Computed values

Compound & Symmetry & Theory & Remark & Debye temperature derived from elastic moduli [K] \\
\hline
tetragonal NbTiC₂ & P4/mmm & MACE-MPA-0 (machine-learned potential) & - & 831.4 \\
cubic PtAg₃ & Pm3̄m & EAM (force field) & - & 240.9 \\
Ba3SrSn4O12 & P-42m & rigid-ion Morse (force field) & doubtful & 499.3 \\
tetragonal MoMgPbSrO₆ & I4̄ & CHGNet 0.3.0 (machine-learned potential) & - & 331.4 \\